{"compound": "BaGe2", "space_group": "P6/mmm", "method": "r2SCAN+rVV10", "density [g cm⁻³]": 5.62, "formation energy ΔEcp relative to the most competing phases [meV per atom]": 82, "atomization energy per atom [eV/atom]": 4.01, "D(EF) [per eV per atom]": 0.45, "lab value": "BaGe2 (orthorhombic BaSi2 type, Pnma): density = 5.14 g/cm³"}
{"compound": "LaLiTe2", "space_group": "R-3m, no. 166", "method": "HSE06", "theoretical minimum direct band gap [eV]": 2.63}